## MnSb4O12 in P1
r2SCAN+U results
largest on-site spin moment (sphere-integrated): 2.56 μB